Computed values

r²SCAN gives CaRh2As2 (calcium rhodium arsenide) [P4/nmm] a reflectance (λ = 450 nm) of 42 %, a reflectance (λ = 550 nm) of 49 %, a reflectance (λ = 633 nm) of 56 % and a reflectance (λ = 650 nm) of 58 %.
r²SCAN gives Ni2PdSb6 (nickel palladium antimonide) [P-31m] a reflectance (λ = 450 nm) of 67 %, a reflectance (λ = 550 nm) of 68 %, a reflectance (λ = 633 nm) of 65 % and a reflectance (λ = 650 nm) of 64 %.
r²SCAN gives TaP3 [Imm2] a reflectance (λ = 450 nm) of 47 %, a reflectance (λ = 550 nm) of 41 %, a reflectance (λ = 633 nm) of 41 % and a reflectance (λ = 650 nm) of 41 %.
r2SCAN+rVV10 gives YAgTe2 (yttrium silver telluride) [Amm2] a reflectance (λ = 450 nm) of 33 %, a reflectance (λ = 550 nm) of 36 %, a reflectance (λ = 633 nm) of 36 % and a reflectance (λ = 650 nm) of 36 %.
r²SCAN gives Sc2CuAl3 [R-3m] a reflectance (λ = 450 nm) of 47 %, a reflectance (λ = 550 nm) of 52 %, a reflectance (λ = 633 nm) of 54 % and a reflectance (λ = 650 nm) of 56 %.
r²SCAN gives the La-Ir-Pt-Au compound La4IrPtAu2 [P2/m] a reflectance (λ = 450 nm) of 29 %, a reflectance (λ = 550 nm) of 73 %, a reflectance (λ = 633 nm) of 77 % and a reflectance (λ = 650 nm) of 76 %.
r²SCAN gives Y2P [Pnma] a reflectance (λ = 450 nm) of 35 %, a reflectance (λ = 550 nm) of 36 %, a reflectance (λ = 633 nm) of 43 % and a reflectance (λ = 650 nm) of 43 %.
r²SCAN gives Ca3Ge2Si2 [Immm] a reflectance (λ = 450 nm) of 36 %, a reflectance (λ = 550 nm) of 29 %, a reflectance (λ = 633 nm) of 28 % and a reflectance (λ = 650 nm) of 28 %.
r²SCAN predicts that MgRh4ZnAl2 [P4/mmm] has a reflectance (λ = 450 nm) of 52 %, a reflectance (λ = 550 nm) of 50 %, a reflectance (λ = 633 nm) of 52 % and a reflectance (λ = 650 nm) of 53 %.
r²SCAN predicts that the Nb-Ru-Cu compound NbRu2Cu [P4/mmm] has a reflectance (λ = 450 nm) of 66 %, a reflectance (λ = 550 nm) of 65 %, a reflectance (λ = 633 nm) of 62 % and a reflectance (λ = 650 nm) of 61 %.
r²SCAN gives the V-Ir-Ga compound VIr4Ga3 [I4/mmm] a reflectance (λ = 450 nm) of 57 %, a reflectance (λ = 550 nm) of 62 %, a reflectance (λ = 633 nm) of 60 % and a reflectance (λ = 650 nm) of 59 %.
r²SCAN gives the Sc-Pd-Pt compound ScPd4Pt [Cmmm] a reflectance (λ = 450 nm) of 60 %, a reflectance (λ = 550 nm) of 55 %, a reflectance (λ = 633 nm) of 55 % and a reflectance (λ = 650 nm) of 56 %.
r²SCAN predicts that Rb4NaCd3F12 [Im-3m] has a reflectance (λ = 450 nm) of 1 %, a reflectance (λ = 550 nm) of 4 %, a reflectance (λ = 633 nm) of 4 % and a reflectance (λ = 650 nm) of 4 %.
r²SCAN gives the Cs-Au compound Cs4Au3 [I-43d] a reflectance (λ = 450 nm) of 13 %, a reflectance (λ = 550 nm) of 7 %, a reflectance (λ = 633 nm) of 2 % and a reflectance (λ = 650 nm) of 2 %.
r²SCAN gives Ti3NbC4 [Cmmm] a reflectance (λ = 450 nm) of 46 %, a reflectance (λ = 550 nm) of 45 %, a reflectance (λ = 633 nm) of 43 % and a reflectance (λ = 650 nm) of 42 %.
r²SCAN gives SrPdAs (strontium palladium arsenide) [P63/mmc] a reflectance (λ = 450 nm) of 39 %, a reflectance (λ = 550 nm) of 46 %, a reflectance (λ = 633 nm) of 45 % and a reflectance (λ = 650 nm) of 42 %.
r²SCAN gives the Sc-Cu-Al compound Sc4Cu3Al [P4/mmm] a reflectance (λ = 450 nm) of 40 %, a reflectance (λ = 550 nm) of 41 %, a reflectance (λ = 633 nm) of 45 % and a reflectance (λ = 650 nm) of 45 %.
r²SCAN predicts that LaRu2P2 (lanthanum ruthenium phosphide) [I4/mmm] has a reflectance (λ = 450 nm) of 47 %, a reflectance (λ = 550 nm) of 43 %, a reflectance (λ = 633 nm) of 43 % and a reflectance (λ = 650 nm) of 43 %.
r²SCAN predicts that Sr2Rh2Ge (strontium rhodium germanide) [C2/c] has a reflectance (λ = 450 nm) of 47 %, a reflectance (λ = 550 nm) of 53 %, a reflectance (λ = 633 nm) of 52 % and a reflectance (λ = 650 nm) of 52 %.
r²SCAN gives the Pr-Au-Al compound PrAuAl [Pnma] a reflectance (λ = 450 nm) of 43 %, a reflectance (λ = 550 nm) of 51 %, a reflectance (λ = 633 nm) of 56 % and a reflectance (λ = 650 nm) of 56 %.
r²SCAN predicts that Zr6ZnN (zirconium zinc nitride) [P-1] has a reflectance (λ = 450 nm) of 54 %, a reflectance (λ = 550 nm) of 55 %, a reflectance (λ = 633 nm) of 56 % and a reflectance (λ = 650 nm) of 56 %.
r²SCAN predicts that Nb4AuC3 (niobium gold carbide) [P63/mmc] has a reflectance (λ = 450 nm) of 53 %, a reflectance (λ = 550 nm) of 57 %, a reflectance (λ = 633 nm) of 61 % and a reflectance (λ = 650 nm) of 62 %.
r²SCAN predicts that the Y-Mg-Ni compound YMg4Ni2 [P42/mnm] has a reflectance (λ = 450 nm) of 67 %, a reflectance (λ = 550 nm) of 67 %, a reflectance (λ = 633 nm) of 60 % and a reflectance (λ = 650 nm) of 61 %.
r²SCAN predicts that the Sc-Hf-Zn compound ScHf4Zn5 [P4/mmm] has a reflectance (λ = 450 nm) of 54 %, a reflectance (λ = 550 nm) of 56 %, a reflectance (λ = 633 nm) of 55 % and a reflectance (λ = 650 nm) of 55 %.